{"formula": "Ir(111)-(2×2)-O (θ = 1/4, fcc sites)", "case": "surface Ir atom (bonded to O and 9 Ir, and to Ge of the adsorbate; 1.1 Å below the adsorbate-free surface's top heavy atom; one of 2 alike) beside reacted GeH4 (split into GeH2 (on Ir) and 2 × H (on Ir)), coverage 0.98 × 10¹⁴ cm⁻²", "xc": "r2SCAN on r2SCAN+rVV10 geometries", "remark": "other products may be lower", "Bader charge on Ir in the ground state [e]": 0.07, "final-state Bader charge of Ir, including the core-hole charge [e]": -0.08}